Compound & Symmetry & Case & Method & Remark & Result & expt. \\
\hline
LiAlTe2 & I-42d & - & DFT (r2SCAN) & - & formation energy from the elements -0.85 eV atom⁻¹ & - \\
AlNiTeO$_6$ & P4$_2$nm & - & r2SCAN+U & - & atomic volume 9.9 Å3/atom & - \\
Th$_2$CN & P4/mmm & - & DFT (r2SCAN) & - & incompressibility 161 GPa & - \\
karrooite (MgTi2O5) & Cmcm & - & DFT (r2SCAN) & - & formation energy from the elements -3.27 eV atom⁻¹ & formation enthalpy = -2509.3 kJ/mol (298 K, solution calorimetry) \\
BiMg$_2$O$_6$P & Pnma & - & hybrid DFT (HSE06) & - & computed smallest direct band-gap energy E$_g$,dir 5.08 eV & - \\
AlHg$_2$AgS$_4$ & I$\bar{4}$2m & - & DFT (r2SCAN) & - & absorption length at 30.4 nm (TDDFT) 25.4 nm; absorption length at 58.4 nm (TDDFT) 16.0 nm; reflectivity at 30.4 nm (TDDFT) 0.34 %; reflectivity at 58.4 nm (TDDFT) 4.8 % & - \\
SiP$_2$O$_7$ & P6$_3$/m & - & DFT (r2SCAN) & - & shear elastic modulus 74 GPa; Young modulus 177 GPa & - \\
ordered Sn$_{0.75}$Ge$_{0.25}$O$_2$ & P3$_2$21 & - & DFT (r2SCAN) & - & incompressibility 19 GPa & - \\
Co$_6$Fe$_5$TiDy & Imm2 & - & DFT (r2SCAN) & - & formation energy from the elements -0.11 eV atom⁻¹ & - \\
BaGe$_2$O$_5$ & Cmce & - & the Bethe-Salpeter equation for an X-ray absorption spectrum (on r2SCAN's bands) & at one of O's 4 sites & O K-edge XANES first-peak cross section (BSE) 1.89 Mb & - \\
Al$_2$FeS$_4$ & P$\bar{3}$m1 & temperature: 300, mass of: Al, mass: 69.7 & Boltzmann equation in r2SCAN+rVV10, with Al's mass set to 69.7 & without scattering by spins & b-axis lattice thermal conductivity at room temperature (BTE, r2SCAN) with the atomic mass of one element changed 10.86 W m-1 K-1; c-axis lattice thermal conductivity at room temperature from the Boltzmann transport equation in r2SCAN with the atomic mass of one element altered 1.70 W m-1 K-1 & - \\
D023-ZrGa3 & I4/mmm & (100) surface & RPBE & - & ΔE_O (RPBE) -0.47 eV & - \\
Hf$_3$CaN$_4$ & P6$_3$/mmc & - & the Boltzmann equation for a metal (on r2SCAN's electron-phonon coupling, with PBEsol's spin-orbit correction) & - & electron mean free path λ at room temperature (r2SCAN, with any SOC correction) 5.4 nm; phonon-limited electrical resistivity at room temperature 35.60 uOhm cm; ρ(300 K) for 8 nm × 8 nm wire (r2SCAN, SOC-corrected where applicable) 51.8 uOhm cm; r2SCAN Drude scattering time τ of electrons at room temperature, including any SOC correction 6.4 fs; r2SCAN electrical resistivity anisotropy ratio (max/min, including any SOC correction) 1.00; ρ$_{ph}$(300 K) along the best-conducting direction (r2SCAN, SOC-corrected where applicable) 35.60 uOhm cm & - \\
ZnPtLa$_2$ & Pmmn & non-spin-polarized & DFT (r2SCAN) & - & atomic volume 25.5 Å3/atom & - \\
Pd$_4$Lu$_3$ & R$\bar{3}$ & - & DFT (r2SCAN) & - & net magnetization 0.00 μ_B/atom & - \\
Ni$_4$Cu$_3$BiO$_{12}$ & Im$\bar{3}$ & - & DFT (r2SCAN) & - & formation energy from the elements -0.94 eV atom⁻¹ & - \\